Calculated properties

trigonal Ag₂F(011̄1)/defect chalcopyrite ZnIn₂Te₄(001) interface, lattice match 2; r2SCAN+rVV10 with HSE06 band edges (remark: this method failed a lab check: a barrier's change between two metals on one substrate); electron barrier height: 0.745 eV; hole barrier height: 0.701 eV
Pm-3m ZrRh3(100) on P63/mmc MoS2(0001), fit 2; r2SCAN+rVV10 with HSE06 band edges (remark: this method failed a lab check: a barrier's change between two metals on one substrate); electron barrier height: 0.587 eV; hole barrier height: 0.859 eV
hexagonal Be(0001)/cubic SrZrO₃(100) interface; r2SCAN+rVV10 with HSE06 band edges (remark: this method failed a lab check: a barrier's change between two metals on one substrate); electron barrier height: 1.46 eV; hole barrier height: 3.39 eV
Si(001)/TaB₂ interface; r2SCAN with HSE06 band edges (remark: this method failed a lab check: a barrier's change between two nitrides or other such compounds on Si or Ge); electron barrier height: 0.445 eV; hole barrier height: 0.674 eV
tetragonal FePt(100)/tetragonal HfO₂(001) interface, lattice match 2; r2SCAN+rVV10 with HSE06 band edges (remark: this method failed a lab check: a barrier's change between two metals on one substrate); electron barrier height: 1.68 eV; hole barrier height: 4.63 eV
Pm-3m HfIr3(110) on Ia-3 La2O3(110); r2SCAN+rVV10 with HSE06 band edges (remark: this method failed a lab check: a barrier's change between two metals on one substrate); electron barrier height: 1.19 eV; hole barrier height: 3.72 eV
Cu3Au(111) on LaAlO3(10−10) (rhombohedral perovskite structure); r2SCAN+rVV10 with HSE06 band edges; electron barrier height: 2.04 eV
monoclinic HfTe₃(101̄)/chalcopyrite AgAlTe₂(101) interface; r2SCAN+rVV10 with HSE06 band edges (remark: this method failed a lab check: a barrier's change between two metals on one substrate); electron barrier height: 1.49 eV; hole barrier height: 0.468 eV